Simulation summary

[ωB97X-D3(BJ)] the reactant complex of the gas-phase ligand exchange YCl3 + Zn(C2H5)2 → Y(C2H5)Cl2 + Zn(C2H5)Cl, singlet: d(Zn–Cl) for the bond formed by the reaction = 2.68 Å, Zn–Cl Mayer BO (bond made in the reaction) = 0.23
[ωB97X-D3(BJ)] reactant complex of the gas-phase ligand exchange TiCpCl3 + Zn(C2H5)2 → Ti(C2H5)CpCl2 + Zn(C2H5)Cl, singlet state: d(Zn–Cl) for the bond formed by the reaction = 2.93 Å, Zn–Cl Mayer BO (bond made in the reaction) = 0.08